Simulation summary

- alpha-Al2O3 in R-3c, Na on Al's site, charge +1, spin 3/2, about C3 symmetry, nucleus: Al with 6 O at 1.78 to 2.03 Å, 1.96 Å from the atom with the most spin, mean of 3 alike: HSE (remark: the ground state is unsure) aluminum-27 nuclear quadrupole coupling eQV_zz/h 4.94 MHz, EFG asymmetry parameter η 0.79, integrated spin magnetization in the atom's Voronoi volume -0.007 electrons, s contribution to the site's PAW-sphere spin magnetisation -0.002 electrons, p-projected spin magnetization within the atom's PAW sphere -0.003 electrons, d-projected spin magnetization within the atom's PAW sphere -0.001 electrons